1. monoclinic Mn2UO6 in C2/m, #12: r²SCAN+U largest atom-resolved magnetic moment 3.28 μB, spontaneous magnetization 0.00 T, FM stabilisation energy against the most favourable competing order -13 meV per magnetic atom
2. monoclinic CrNbVO6 in Pc, #7: r²SCAN+U largest atom-resolved magnetic moment 2.38 μB, spontaneous magnetization 0.49 T, FM stabilisation energy against the most favourable competing order 9 meV per magnetic atom
3. Cs9Ni8O17 in Cm: r²SCAN+U (remark: the magnetic order is undecided) largest atom-resolved magnetic moment 0.82 μB, spontaneous magnetization 0.12 T
4. tetragonal FeCuP in P4/nmm, #129: r²SCAN largest atom-resolved magnetic moment 1.33 μB, spontaneous magnetization 0.00 T, magnitude of the spin polarisation of the Fermi-level density of states 0.0 %, FM stabilisation energy against the most favourable competing order -22 meV per magnetic atom
5. LaFeSi in P4/nmm: r²SCAN+rVV10 largest atom-resolved magnetic moment 2.39 μB, spontaneous magnetization 0.00 T, magnitude of the spin polarisation of the Fermi-level density of states 0.0 %, FM stabilisation energy against the most favourable competing order -145 meV per magnetic atom
6. monoclinic LiMn2O4 in C2/m, #12: r²SCAN+U largest atom-resolved magnetic moment 4.06 μB, spontaneous magnetization 1.24 T, FM stabilisation energy against the most favourable competing order 9 meV per magnetic atom
7. rhombohedral NbVC2 in R-3m, #166: r²SCAN (remark: the magnetic order is undecided) largest atom-resolved magnetic moment 0.35 μB, spontaneous magnetization 0.00 T, magnitude of the spin polarisation of the Fermi-level density of states 0.0 %, FM stabilisation energy against the most favourable competing order -1 meV per magnetic atom
8. Ta3FeC3 in P4/nmm: r²SCAN largest atom-resolved magnetic moment 2.58 μB, spontaneous magnetization 0.00 T, magnitude of the spin polarisation of the Fermi-level density of states 0.0 %, FM stabilisation energy against the most favourable competing order -6 meV per magnetic atom